Simulation summary

[DFT-r2SCAN] CsAlS2 in C2/c, on the lattice of CsAlSe2: electron effective mass m* = 0.35 m_e